Relaxed structures from a DFT study of the etch step SF6(g) → F (on 1 W) + SF5 (on 1 O) (SF6 breaking its S-F bond) on bare monoclinic WO3(001)

They can include metastable forms and reference structures, such as a clean host or a free molecule. Learned potentials proposed many of the starting structures, and made any amorphous part.

A slab (F6O96SW32), relaxed in r2SCAN+rVV10 with the first 64 atoms held:
135
Lattice="10.4162 0 0 -0.0416 10.4161 0 0 0 32.5" pbc="T T F"
O 4.424 1.112 6
O 9.318 1.441 6.007
O 9.612 6.32 6
O 4.089 6.649 6.007
W 4.149 1.048 7.661
W 9.277 1.123 7.662
O 8.126 4.812 7.746
O 2.88 4.854 7.699
W 4.048 6.331 7.662
W 9.336 6.256 7.661
O 2.897 10.02 7.746
O 8.067 10.062 7.699
O 2.665 2.281 7.782
O 5.561 5.127 7.781
O 7.852 7.489 7.782
O 0.332 10.335 7.781
O 7.856 2.3 8.171
O 0.109 2.528 8.24
O 5.28 2.561 8.194
O 0.368 5.108 8.168
O 2.628 7.508 8.171
O 5.297 7.737 8.24
O 0.051 7.769 8.194
O 5.555 10.316 8.168
W 1.564 3.659 8.407
W 6.673 3.763 8.408
W 6.751 8.867 8.407
W 1.444 8.971 8.408
O 9.296 0.739 9.964
O 3.805 1.02 9.976
O 4.067 5.947 9.964
O 8.992 6.228 9.976
O 1.916 3.687 10.095
O 6.723 4.072 10.104
O 7.103 8.895 10.095
O 1.494 9.28 10.104
W 4.215 0.994 11.665
W 9.344 1.102 11.664
O 0.459 2.131 11.727
O 5.624 2.179 11.666
O 8.207 2.538 11.728
O 0.05 4.708 11.725
W 9.402 6.202 11.665
W 4.115 6.31 11.664
O 5.646 7.339 11.727
O 0.395 7.387 11.666
O 2.979 7.746 11.728
O 5.237 9.916 11.725
O 3.039 2.491 12.233
O 5.211 4.751 12.222
O 2.626 5.152 12.223
O 8.226 7.699 12.233
O -0.018 9.959 12.222
O 7.813 10.36 12.223
W 1.601 3.622 12.293
W 6.707 3.693 12.293
O 7.883 5.107 12.284
W 6.788 8.83 12.293
W 1.478 8.902 12.293
O 2.654 10.315 12.284
O 4.554 1.029 13.857
O 9.432 1.367 13.868
O 9.741 6.237 13.857
O 4.203 6.575 13.868
O 6.739 3.253 13.977
O 1.204 3.591 13.988
O 1.509 8.461 13.977
O 6.391 8.8 13.988
W 4.236 6.13 15.55
W 9.338 6.199 15.55
W 9.466 0.923 15.553
W 4.151 0.989 15.55
O 2.724 2.134 15.614
O 3.065 4.72 15.557
O 8.32 4.675 15.613
O 5.741 5.084 15.619
O 7.911 7.344 15.611
O 3.092 9.88 15.612
O 8.25 9.932 15.563
O 0.512 10.292 15.624
O 7.972 2.09 16.12
O 5.296 2.491 16.124
O 0.485 5.128 16.116
O 2.74 7.292 16.114
O 0.067 7.701 16.126
O 5.671 10.335 16.118
O 0.135 2.444 16.182
W 6.82 3.514 16.18
W 1.54 3.626 16.18
O 5.318 7.652 16.177
W 1.594 8.72 16.181
W 6.725 8.831 16.18
O 9.462 0.547 17.742
O 3.835 0.925 17.745
O 4.23 5.752 17.739
O 9.023 6.137 17.745
O 1.955 3.613 17.869
O 6.87 3.892 17.877
O 7.13 8.8 17.87
O 1.66 9.087 17.88
W 9.51 0.857 19.439
W 4.188 0.964 19.433
W 4.279 6.053 19.438
W 9.376 6.176 19.434
O 0.487 2.067 19.62
O 5.647 2.083 19.597
O 8.314 2.33 19.623
O 0.42 7.296 19.594
O 0.155 4.722 19.686
O 5.664 7.259 19.671
O 3.093 7.523 19.673
O 5.335 9.92 19.682
O 0.161 9.901 20.043
O 3.093 2.34 20.059
O 5.381 4.688 20.066
O 2.817 5.018 20.106
O 8.062 4.978 20.149
O 8.281 7.55 20.064
O 7.994 10.226 20.066
W 6.911 3.488 20.165
W 1.602 3.574 20.176
W 1.678 8.699 20.173
W 6.791 8.787 20.18
O 2.834 10.183 20.158
O 6.882 3.15 21.819
O 1.326 3.492 21.839
O 1.62 8.375 21.828
O 6.539 8.739 21.848
F 9.429 1.419 22.005
F 9.433 9.716 22.736
F 0.835 0.6 23.002
S 9.741 0.689 23.417
F 8.221 0.798 23.776
F 9.995 2.096 24.05
F 10.005 10.404 24.779

A slab (F6O96SW32), relaxed in r2SCAN+rVV10 with the first 64 atoms held:
135
Lattice="10.4162 0 0 -0.0416 10.4161 0 0 0 32.5" pbc="T T F"
O 4.424 1.112 6
O 9.318 1.441 6.007
O 9.612 6.32 6
O 4.089 6.649 6.007
W 4.149 1.048 7.661
W 9.277 1.123 7.662
O 8.126 4.812 7.746
O 2.88 4.854 7.699
W 4.048 6.331 7.662
W 9.336 6.256 7.661
O 2.897 10.02 7.746
O 8.067 10.062 7.699
O 2.665 2.281 7.782
O 5.561 5.127 7.781
O 7.852 7.489 7.782
O 0.332 10.335 7.781
O 7.856 2.3 8.171
O 0.109 2.528 8.24
O 5.28 2.561 8.194
O 0.368 5.108 8.168
O 2.628 7.508 8.171
O 5.297 7.737 8.24
O 0.051 7.769 8.194
O 5.555 10.316 8.168
W 1.564 3.659 8.407
W 6.673 3.763 8.408
W 6.751 8.867 8.407
W 1.444 8.971 8.408
O 9.296 0.739 9.964
O 3.805 1.02 9.976
O 4.067 5.947 9.964
O 8.992 6.228 9.976
O 1.916 3.687 10.095
O 6.723 4.072 10.104
O 7.103 8.895 10.095
O 1.494 9.28 10.104
W 4.215 0.994 11.665
W 9.344 1.102 11.664
O 0.459 2.131 11.727
O 5.624 2.179 11.666
O 8.207 2.538 11.728
O 0.05 4.708 11.725
W 9.402 6.202 11.665
W 4.115 6.31 11.664
O 5.646 7.339 11.727
O 0.395 7.387 11.666
O 2.979 7.746 11.728
O 5.237 9.916 11.725
O 3.039 2.491 12.233
O 5.211 4.751 12.222
O 2.626 5.152 12.223
O 8.226 7.699 12.233
O -0.018 9.959 12.222
O 7.813 10.36 12.223
W 1.601 3.622 12.293
W 6.707 3.693 12.293
O 7.883 5.107 12.284
W 6.788 8.83 12.293
W 1.478 8.902 12.293
O 2.654 10.315 12.284
O 4.554 1.029 13.857
O 9.432 1.367 13.868
O 9.741 6.237 13.857
O 4.203 6.575 13.868
O 6.739 3.254 13.977
O 1.203 3.59 13.988
O 1.509 8.461 13.976
O 6.391 8.797 13.988
W 9.464 0.922 15.55
W 4.153 0.988 15.55
O 2.723 2.132 15.611
O 3.064 4.72 15.556
O 8.321 4.675 15.617
O 5.742 5.085 15.623
W 4.235 6.13 15.55
W 9.342 6.196 15.553
O 7.913 7.343 15.619
O 3.092 9.88 15.61
O 8.251 9.929 15.556
O 0.512 10.292 15.623
O 7.969 2.086 16.113
O 5.294 2.492 16.122
O 0.487 5.126 16.118
O 2.742 7.294 16.115
O 0.069 7.699 16.128
O 5.673 10.336 16.112
O 0.132 2.443 16.182
W 6.82 3.513 16.18
W 1.54 3.62 16.178
O 5.321 7.651 16.181
W 1.593 8.722 16.18
W 6.726 8.83 16.18
O 9.45 0.543 17.735
O 3.838 0.923 17.746
O 4.225 5.753 17.734
O 9.028 6.135 17.754
O 1.96 3.595 17.866
O 6.875 3.876 17.881
O 7.131 8.819 17.871
O 1.658 9.098 17.878
W 9.506 0.851 19.432
W 4.185 0.96 19.435
W 4.28 6.061 19.431
W 9.384 6.171 19.442
O 5.644 2.084 19.602
O 0.164 4.704 19.635
O 0.429 7.3 19.563
O 0.479 2.049 19.652
O 8.317 2.312 19.677
O 5.665 7.264 19.652
O 3.093 7.526 19.673
O 5.339 9.924 19.691
O 8.275 7.553 20.039
O 3.089 2.336 20.062
O 5.379 4.694 20.061
O 2.818 5.02 20.098
O 8.061 4.963 20.131
O 0.147 9.897 20.06
O 8.004 10.228 20.108
W 6.899 3.49 20.174
W 1.605 3.58 20.169
W 1.67 8.695 20.17
W 6.796 8.786 20.182
O 2.83 10.18 20.152
O 6.849 3.18 21.832
O 1.32 3.527 21.832
O 1.613 8.367 21.825
O 6.533 8.707 21.847
F 9.986 6.2 21.982
F 7.898 6.218 22.8
F 9.187 4.446 23.115
S 9.311 5.973 23.438
F 9.45 7.51 23.705
F 0.326 5.739 24.022
F 8.667 5.756 24.845

A slab (F6O96SW32), relaxed in r2SCAN+rVV10 with the first 64 atoms held:
135
Lattice="10.4162 0 0 -0.0416 10.4161 0 0 0 32.5" pbc="T T F"
O 4.424 1.112 6
O 9.318 1.441 6.007
O 9.612 6.32 6
O 4.089 6.649 6.007
W 4.149 1.048 7.661
W 9.277 1.123 7.662
O 8.126 4.812 7.746
O 2.88 4.854 7.699
W 4.048 6.331 7.662
W 9.336 6.256 7.661
O 2.897 10.02 7.746
O 8.067 10.062 7.699
O 2.665 2.281 7.782
O 5.561 5.127 7.781
O 7.852 7.489 7.782
O 0.332 10.335 7.781
O 7.856 2.3 8.171
O 0.109 2.528 8.24
O 5.28 2.561 8.194
O 0.368 5.108 8.168
O 2.628 7.508 8.171
O 5.297 7.737 8.24
O 0.051 7.769 8.194
O 5.555 10.316 8.168
W 1.564 3.659 8.407
W 6.673 3.763 8.408
W 6.751 8.867 8.407
W 1.444 8.971 8.408
O 9.296 0.739 9.964
O 3.805 1.02 9.976
O 4.067 5.947 9.964
O 8.992 6.228 9.976
O 1.916 3.687 10.095
O 6.723 4.072 10.104
O 7.103 8.895 10.095
O 1.494 9.28 10.104
W 4.215 0.994 11.665
W 9.344 1.102 11.664
O 0.459 2.131 11.727
O 5.624 2.179 11.666
O 8.207 2.538 11.728
O 0.05 4.708 11.725
W 9.402 6.202 11.665
W 4.115 6.31 11.664
O 5.646 7.339 11.727
O 0.395 7.387 11.666
O 2.979 7.746 11.728
O 5.237 9.916 11.725
O 3.039 2.491 12.233
O 5.211 4.751 12.222
O 2.626 5.152 12.223
O 8.226 7.699 12.233
O -0.018 9.959 12.222
O 7.813 10.36 12.223
W 1.601 3.622 12.293
W 6.707 3.693 12.293
O 7.883 5.107 12.284
W 6.788 8.83 12.293
W 1.478 8.902 12.293
O 2.654 10.315 12.284
O 4.554 1.029 13.857
O 9.432 1.367 13.868
O 9.741 6.237 13.857
O 4.203 6.575 13.868
O 6.74 3.254 13.977
O 1.202 3.591 13.987
O 1.511 8.462 13.977
O 6.39 8.799 13.987
W 4.152 0.991 15.55
W 9.464 0.921 15.55
O 2.721 2.132 15.609
O 3.063 4.72 15.553
O 8.321 4.676 15.622
O 5.741 5.084 15.623
W 4.235 6.129 15.55
W 9.341 6.2 15.553
O 7.912 7.344 15.613
O 3.093 9.882 15.614
O 8.25 9.93 15.555
O 0.512 10.293 15.623
O 7.97 2.087 16.115
O 5.294 2.492 16.117
O 0.486 5.126 16.119
O 2.742 7.294 16.117
O 0.07 7.7 16.124
O 5.671 10.335 16.116
O 0.132 2.443 16.183
W 6.821 3.513 16.18
W 1.538 3.622 16.178
O 5.321 7.65 16.182
W 1.595 8.723 16.181
W 6.725 8.831 16.179
O 9.449 0.54 17.737
O 3.837 0.936 17.748
O 4.224 5.746 17.734
O 9.028 6.149 17.75
O 1.962 3.596 17.865
O 6.867 3.87 17.882
O 7.136 8.816 17.869
O 1.656 9.098 17.879
W 9.506 0.85 19.433
W 4.182 0.959 19.438
W 4.28 6.059 19.43
W 9.383 6.172 19.439
O 0.473 2.055 19.646
O 5.638 2.086 19.63
O 0.162 4.711 19.626
O 0.426 7.307 19.568
O 5.665 7.264 19.641
O 8.312 2.31 19.678
O 3.094 7.527 19.671
O 5.339 9.926 19.669
O 8.274 7.553 20.049
O 3.082 2.338 20.067
O 5.376 4.696 20.069
O 2.814 5.022 20.099
O 8.054 4.967 20.108
O 0.15 9.902 20.066
O 8.002 10.227 20.109
W 6.9 3.489 20.18
W 1.603 3.581 20.168
W 1.67 8.693 20.17
W 6.794 8.785 20.173
O 2.831 10.181 20.153
O 6.877 3.202 21.843
O 1.304 3.532 21.829
O 1.618 8.365 21.825
O 6.511 8.713 21.835
F 9.966 6.079 21.995
F 7.868 6.209 22.775
F 9.239 7.934 23.01
S 9.281 6.422 23.423
F 9.34 4.898 23.781
F 0.295 6.62 24.023
F 8.625 6.752 24.802

A slab (F6O96SW32), relaxed in r2SCAN+rVV10 with the first 64 atoms held:
135
Lattice="10.4162 0 0 -0.0416 10.4161 0 0 0 32.5" pbc="T T F"
O 4.424 1.112 6
O 9.318 1.441 6.007
O 9.612 6.32 6
O 4.089 6.649 6.007
W 4.149 1.048 7.661
W 9.277 1.123 7.662
O 8.126 4.812 7.746
O 2.88 4.854 7.699
W 4.048 6.331 7.662
W 9.336 6.256 7.661
O 2.897 10.02 7.746
O 8.067 10.062 7.699
O 2.665 2.281 7.782
O 5.561 5.127 7.781
O 7.852 7.489 7.782
O 0.332 10.335 7.781
O 7.856 2.3 8.171
O 0.109 2.528 8.24
O 5.28 2.561 8.194
O 0.368 5.108 8.168
O 2.628 7.508 8.171
O 5.297 7.737 8.24
O 0.051 7.769 8.194
O 5.555 10.316 8.168
W 1.564 3.659 8.407
W 6.673 3.763 8.408
W 6.751 8.867 8.407
W 1.444 8.971 8.408
O 9.296 0.739 9.964
O 3.805 1.02 9.976
O 4.067 5.947 9.964
O 8.992 6.228 9.976
O 1.916 3.687 10.095
O 6.723 4.072 10.104
O 7.103 8.895 10.095
O 1.494 9.28 10.104
W 4.215 0.994 11.665
W 9.344 1.102 11.664
O 0.459 2.131 11.727
O 5.624 2.179 11.666
O 8.207 2.538 11.728
O 0.05 4.708 11.725
W 9.402 6.202 11.665
W 4.115 6.31 11.664
O 5.646 7.339 11.727
O 0.395 7.387 11.666
O 2.979 7.746 11.728
O 5.237 9.916 11.725
O 3.039 2.491 12.233
O 5.211 4.751 12.222
O 2.626 5.152 12.223
O 8.226 7.699 12.233
O -0.018 9.959 12.222
O 7.813 10.36 12.223
W 1.601 3.622 12.293
W 6.707 3.693 12.293
O 7.883 5.107 12.284
W 6.788 8.83 12.293
W 1.478 8.902 12.293
O 2.654 10.315 12.284
O 4.554 1.029 13.857
O 9.432 1.367 13.868
O 9.741 6.237 13.857
O 4.203 6.575 13.868
O 6.748 3.243 13.971
O 1.192 3.588 13.996
O 1.514 8.454 13.97
O 6.367 8.792 13.98
W 9.443 0.886 15.545
W 4.148 0.99 15.545
O 2.698 2.113 15.547
O 3.084 4.693 15.524
W 4.238 6.117 15.548
O 8.237 9.907 15.485
O 8.333 4.667 15.631
O 5.755 5.089 15.596
W 9.326 6.215 15.579
O 7.894 7.335 15.597
O 3.102 9.866 15.58
O 0.508 10.29 15.614
O 7.969 2.074 16.112
O 5.282 2.496 16.076
W 1.53 3.602 16.089
O 0.521 5.102 16.1
O 2.74 7.271 16.102
O 0.08 7.705 16.105
O 5.669 10.341 16.107
O 0.142 2.439 16.192
W 6.821 3.509 16.154
O 5.315 7.649 16.192
W 1.613 8.717 16.163
W 6.708 8.832 16.162
O 9.38 0.455 17.693
O 3.798 0.962 17.701
O 4.234 5.742 17.724
O 9.109 6.185 17.74
O 2.063 3.561 17.819
O 6.799 3.863 17.848
O 7.156 8.86 17.835
O 1.714 9.118 17.846
O 0.554 1.997 19.308
O 0.162 4.613 19.32
W 9.537 0.86 19.37
W 4.137 0.974 19.399
W 4.36 6.091 19.416
O 0.501 7.329 19.407
O 8.344 2.336 19.54
W 9.354 6.265 19.514
O 5.739 7.255 19.54
O 5.642 2.055 19.608
O 5.322 9.917 19.592
W 1.585 3.635 19.735
O 3.148 7.49 19.755
O 7.983 4.98 19.941
O 8.282 7.66 19.95
O 3.081 2.342 20
O 2.756 4.984 20.005
O 0.146 9.894 20.001
W 6.916 3.467 20.108
O 5.333 4.682 20.101
W 1.653 8.658 20.139
W 6.782 8.888 20.136
O 2.844 10.157 20.113
O 7.988 10.291 20.13
F 9.899 5.981 21.32
O 1.078 3.367 21.563
F 9.828 1.765 21.781
O 6.977 3.177 21.769
O 1.536 8.359 21.79
O 6.463 8.725 21.784
F 1.569 1.237 22.191
S 0.618 2.393 22.719
F 10.018 3.461 23.242
F 1.744 2.923 23.673
F 0.13 1.409 23.852
